Computed values

The (110) face of Cd1 Pt1 Y1 [I4mm] (12.9 Å film) was studied in GGA-PBEsol, where its mean distance to the closest neighbouring atom equals 2.848 Å, its z<sub>max</sub> − z<sub>min</sub> of the slab's atomic positions equals 10.51 Å and its separation of the closest pair of atoms equals 2.781 Å.

A neutral Si-on-Ge antisite (next to 1 Ge and 3 Si) in Ge3 Si4 Sn3 [Cm] (30-atom cell, from the pure elements) was studied in rev-vdW-DF2 (remark: doubtful: it includes the strain energy of another functional's geometry), where its defect formation enthalpy ΔH<sub>f</sub> equals 0.1 eV.